{"compound": "rock-salt LaSe", "space_group": "Fm-3m", "method": "PBE", "elastic constant C44 [GPa]": 17.19}
{"compound": "tetragonal CaCdO₂", "space_group": "P4/mmm", "method": "RPBE", "electronic density of states near the Fermi level (within about 0.2 eV) [states/eV per atom]": 0.083}